Computed values

Task: estimate the HSE06 result for Si on Ga's site next to a vacancy of Ga in zinc-blende GaAs (space group F-43m) (charge -1, spin 1/2, about C1 symmetry).
Answer: net unpaired spin on all arsenic atoms combined 0.86 electrons, net unpaired spin on all gallium atoms combined 0.14 electrons and net unpaired spin on all silicon atoms combined 0.00 electrons